Simulation summary

## Ba2PtCu intermetallic (space group #38)
r²SCAN results
atomic volume: 31 Å³ per atom

## NiGa14AlO24 (space group P1)
HSEsol results
atomic volume: 10 Å³ per atom

## Ti7Nb8FeC16 (space group P-1), no spin
r²SCAN results
atomic volume: 11 Å³ per atom

## KGeAs (space group #186)
r²SCAN results
atomic volume: 27 Å³ per atom

## cubic double perovskite Sr2CrReO6
r²SCAN results
atomic volume: 12 Å³ per atom

## TlSbCl4 (space group #14)
r²SCAN+rVV10 results
atomic volume: 29 Å³ per atom

## GdBiV2O8 (space group I-4m2)
r²SCAN+U results
atomic volume: 14 Å³ per atom

## Ag2CuAsS4 (space group #82)
r²SCAN results
atomic volume: 21 Å³ per atom